First-principles data

Formula & Space group & System & Method & Remark & Result \\
\hline
rhombohedral Sc$_2$Co$_3$Ga & R$\bar{3}$m & +1% uniaxial strain along [1-100] & GGA-PBEsol & - & wavenumber of the lowest-lying optical phonon at the Brillouin zone centre (negative if imaginary) 95.84 cm-1 \\
Cu3Zn & I4/mmm & - & r2SCAN+SOC & - & volume per atom 11.9 Å³/atom \\
rhombohedral GaAlP$_2$ & R$\bar{3}$m & +3% biaxial strain in the (0001) plane, other dimensions held & PET-OMAD-S (machine-learned potential) & without LO-TO splitting & ω$_{max}$(Γ) 429 cm-1 \\
orthorhombic Sn$_2$GeSi & Pmm2 & -0.75% biaxial strain in the (001) plane & AM05 & - & electronic DOS in a window of about ±0.2 eV centered on the Fermi energy 0.063 states/eV per atom; strain-induced change in total energy 0.922 meV atom⁻¹; direction-averaged in-plane stress σ$_{ip}$ (positive for tension) -0.709 GPa \\
Ga3AlN2Sb2 & R3m & - & HLE17 & doubtful & electronic DOS in a window of about ±0.2 eV centered on the Fermi energy 0.250 states/eV per atom \\
L21 CeAu2In & - & - & HSE06 & doubtful: it includes the strain energy of another functional's geometry & formation energy per atom -0.90 eV/atom \\
tetragonal Ca$_3$In$_2$O$_6$ & I4/mmm & - & MACE-MPA-0 (machine-learned potential) & without LO-TO splitting & ω$_{max}$(Γ) 638 cm-1 \\
tetragonal HfTi$_2$Ga & P4/mmm & - & GGA-PBEsol & - & in-plane ρ$_0$ × λ (⊥ c) 12.83 10⁻¹⁶ Ω m²; ρλ figure of merit for c-axis transport 11.54 10⁻¹⁶ Ω m²; VRH Poisson's ratio 0.269; longitudinal wave velocity of the polycrystalline aggregate 4.990 km s⁻¹; polycrystalline transverse sound velocity 2.805 km s⁻¹; Debye temperature (elastic) 362.4 K \\
cubic TiV$_4$W & F$\bar{4}$3m & - & TM & - & volume per atom 14.3 Å³/atom \\
tetragonal NbAu$_2$Zn$_3$ & P4/mmm & - & r²SCAN & - & ρλ figure of merit for c-axis transport 10.33 10⁻¹⁶ Ω m² \\
monoclinic Cu$_2$ZnGeTe$_3$S & Cm & - & HSE06 & - & theoretical smallest valence-to-conduction band gap at the same k-point 0.667 eV \\
trigonal NaLiMgS$_2$ & P3m1 & - & r²SCAN & - & a 4.050 Å; c lattice constant 6.804 Å; D$_{calc}$ 2.034 g/cm³; nearest-neighbor distance averaged over all atoms 2.501 Å \\
orthorhombic Na$_2$POF$_5$ & Imm2 & - & HSE06 & without LO-TO splitting & ω$_{max}$(Γ) 1082 cm-1 \\
YNiAs & P-6m2 & - & BEEF-vdW & - & theoretical energy gap 0.00 eV \\
cubic V$_6$SiAs & Pm$\bar{3}$ & - & PET-MAD-S 1.6 (machine-learned potential) & - & bulk modulus B 175 GPa \\
hexagonal TaWInC & P$\bar{6}$m2 & - & r²SCAN & - & bulk resistivity at room temperature 37.0 μΩ·cm \\
orthorhombic HfV$_2$Pd$_2$ & Cmcm & - & GGA-PBEsol & - & longitudinal wave velocity of the polycrystalline aggregate 4.628 km s⁻¹; polycrystalline transverse sound velocity 1.980 km s⁻¹; Debye temperature (elastic) 269.0 K \\
CsMgZn3Sb3 & Pmm2 & - & r²SCAN & - & D$_{calc}$ 5.154 g/cm³; nearest-neighbor distance averaged over all atoms 2.880 Å; a 4.462 Å; b lattice parameter 4.532 Å; c lattice constant 11.45 Å; average Sb-site bond length (first coordination sphere) 2.788 Å \\
CsCl-type ScZn & - & - & PET-OMat-S (machine-learned potential) & - & highest phonon frequency at q = 0 for the cell used in the calculation 205.4 cm-1 \\
Ni2Ga2Al & P-3m1 & - & r²SCAN & - & a 4.015 Å; c lattice constant 4.837 Å; D$_{calc}$ 6.981 g/cm³; nearest-neighbor distance averaged over all atoms 2.414 Å \\
AlB2-type BaGa$_2$ & - & - & HSE06 & - & electronic DOS in a window of about ±0.4 eV centered on the Fermi energy 0.445 states/eV per atom \\
Ba2AlNbO6 & P4/mmm & - & HSE06 & - & D$_{calc}$ 6.396 g/cm³; nearest-neighbor distance averaged over all atoms 2.123 Å; a 3.992 Å; c lattice constant 7.990 Å; average distance from the Ba site to its 11 nearest neighbors 2.817 Å \\
monoclinic MnHgCl$_2$ & C2/m & +2.4% biaxial strain in the (010) plane, other dimensions held & GGA-PBEsol & - & highest phonon frequency at q = 0 for the cell used in the calculation 255.6 cm-1; highest spin moment of any atom 4.406 μB; strain-induced change in total energy 2.307 meV atom⁻¹; direction-averaged in-plane stress σ$_{ip}$ (positive for tension) 0.562 GPa \\
cubic Pt$_2$CuLi & Fm$\bar{3}$m & - & BEEF-vdW & - & wavenumber of the lowest-lying optical phonon at the Brillouin zone centre (negative if imaginary) 107.6 cm-1 \\
tetragonal PbSiP$_2$ & I$\bar{4}$2d & - & GGA-PBEsol & without LO-TO splitting & ω$_{max}$(Γ) 492 cm-1 \\
1T-HfS2 & P-3m1 & at 4 GPa & HSE06+D3 & - & theoretical smallest valence-to-conduction band gap at the same k-point 2.562 eV \\
BaSr2Pb3S6 & C2/m & - & HSE06 & - & volume per atom 28.0 Å³/atom \\
monoclinic BeCuGaS$_3$ & Cm & - & r2SCAN+SOC & - & formation energy per atom -0.87 eV/atom \\
B33 NiTi & Cmcm & -1% biaxial strain in the (001) plane & LDA & - & electronic DOS in a window of about ±0.2 eV centered on the Fermi energy 0.737 states/eV per atom; ⟨v$_F$⟩ 2.069 10⁵ m/s \\
tetragonal Pd$_3$Au & I4/mmm & at 2 GPa & HSE06 & - & theoretical energy gap 0.00 eV \\
cubic Li$_4$Cl$_3$Br & Pm$\bar{3}$m & +1.2% biaxial strain in the (001) plane & HSE06 & - & wavenumber of the lowest-lying optical phonon at the Brillouin zone centre (negative if imaginary) 68.43 cm-1 \\
monoclinic LuTaS$_4$ & C2/c & +1.5% uniaxial strain along [001] & r²SCAN & - & theoretical smallest valence-to-conduction band gap at the same k-point 0.958 eV \\